Formula & Case & Functional & Remark & Ga 2p XPS binding-energy shift from the element's average in the defect-free film (mean over 13 Ga-occupied sites) [eV] & Lowest Ga 2p binding energy shift among 13 Ga sites with respect to the Ga average in the defect-free film [eV] & Ga 2p binding energy minus its mean over Ga atoms in the defect-free film, highest of 13 sites where the atom in question is Ga [eV] & ΔE$_{B}$(Ga 2p) averaged over the 9 sites with a first coordination shell of 3 O and 1 H, measured from the mean Ga value in the film without defects [eV] & ΔE$_{B}$(Ga 2p) averaged over the 3 sites with a first coordination shell of 4 O and 1 H, measured from the mean Ga value in the film without defects [eV] \\
\hline
a-InGaZnO$_{4}$ cooled at a rate of 270 × 10¹² K/s & nearest metal to an H on metal at an O vacancy holding one H (charge -1; with two electrons trapped on metals) & LAK ΔSCF on r2SCAN geometries & not checked against measurements; a learned potential made the glass; without the cell's charged background, about 0.2 eV higher per unit of positive charge; most sites may ionize in a larger cell; some sites aren't minima in HSE06; some sites include a lasting rearrangement of the glass; most sites are probably less stable than at charge +1 & -0.15 & -0.83 & 0.09 & -0.21 & -0.04 \\